At the rev-vdW-DF2 level, the reaction Ni(EtCp)* → Ni* + (EtCp)* on Si-terminated NiSi2(111) (remark: this method missed its lab check) shows an activation energy from the adsorbed reactant of 0.70 eV.
At the optB88-vdW//rev-vdW-DF2 level, SiHF2* → SiHF* + F* on Rh(211) (remark: the same calculation in rev-vdW-DF2 missed its lab check; only an estimate, as no saddle converged; further bonds break past the saddle) shows an activation energy from the adsorbed reactant of 0.78 eV.
At the r2SCAN+rVV10//rev-vdW-DF2 level, the reaction Sc(N(CH3)2)* → Sc* + N(CH3)2* on Al/Sc-terminated Al3Sc(111) (remark: the same calculation in rev-vdW-DF2 missed its lab check) shows an activation energy from the adsorbed reactant of 1.46 eV.
According to r2SCAN+rVV10//rev-vdW-DF2, the reaction CH2CCHCCH2* → CH2CCHCCH* + H* on Ni/Si-terminated NiSi(111) (remark: the same calculation in rev-vdW-DF2 missed its lab check; the surface itself rearranges) has an activation energy from the adsorbed reactant of 1.29 eV.